Calculated properties

Compound, System, Method, Result
gaseous HfCl4(PH3), name: tetrachloro(phosphine)hafnium, ωB97M-V//ωB97X-D3(BJ), chlorine 3p content of the orbital vacated by vertical electron removal 55 %; phosphorus 3p content of the orbital vacated by vertical electron removal 31 %; phosphorus 3s content of the orbital vacated by vertical electron removal 7 %; hydrogen 1s content of the orbital vacated by vertical electron removal 4 %; hole-orbital RMS radius (vertical ionisation) 2.5 Å
gaseous AgCl(NH3), name: amminechlorosilver, ωB97M-V//ωB97X-D3(BJ), chlorine 3p content of the orbital vacated by vertical electron removal 89 %; silver 4d content of the orbital vacated by vertical electron removal 10 %; hole-orbital RMS radius (vertical ionisation) 1.4 Å
gaseous SiHMe2Cl, name: chlorodimethylsilane, ωB97M-V//ωB97X-D3(BJ), chlorine 3p content of the orbital vacated by vertical electron removal 44 %; carbon 2p content of the orbital vacated by vertical electron removal 42 %; silicon 3p content of the orbital vacated by vertical electron removal 5 %; hydrogen 1s content of the orbital vacated by vertical electron removal 4 %; hole-orbital RMS radius (vertical ionisation) 2.0 Å
gaseous W(iPr)Cl5, name: pentachloro(isopropyl)tungsten, ωB97M-V//ωB97X-D3(BJ), chlorine 3p content of the orbital vacated by vertical electron removal 41 %; carbon 2p content of the orbital vacated by vertical electron removal 31 %; tungsten 5d content of the orbital vacated by vertical electron removal 18 %; hydrogen 1s content of the orbital vacated by vertical electron removal 7 %; hole-orbital RMS radius (vertical ionisation) 2.2 Å
gaseous SiCl3(OSiH3), name: trichloro(siloxy)silane, ωB97M-V//ωB97X-D3(BJ), chlorine 3p content of the orbital vacated by vertical electron removal 59 %; oxygen 2p content of the orbital vacated by vertical electron removal 20 %; hydrogen 1s content of the orbital vacated by vertical electron removal 15 %; silicon 3p content of the orbital vacated by vertical electron removal 5 %; hole-orbital RMS radius (vertical ionisation) 2.4 Å
gaseous GaH2Cl, name: chlorodihydridogallium, ωB97M-V//ωB97X-D3(BJ), chlorine 3p content of the orbital vacated by vertical electron removal 62 %; hydrogen 1s content of the orbital vacated by vertical electron removal 32 %; gallium 4p content of the orbital vacated by vertical electron removal 4 %; hole-orbital RMS radius (vertical ionisation) 1.9 Å
gaseous NFCl2, name: dichlorofluoroamine, ωB97M-V//ωB97X-D3(BJ), chlorine 3p content of the orbital vacated by vertical electron removal 49 %; nitrogen 2p content of the orbital vacated by vertical electron removal 32 %; nitrogen 2s content of the orbital vacated by vertical electron removal 9 %; fluorine 2p content of the orbital vacated by vertical electron removal 9 %; hole-orbital RMS radius (vertical ionisation) 1.6 Å
gaseous AlCl3(NHMe2), name: trichloro(dimethylamine)aluminium, ωB97M-V//ωB97X-D3(BJ), chlorine 3p content of the orbital vacated by vertical electron removal 100 %; hole-orbital RMS radius (vertical ionisation) 2.3 Å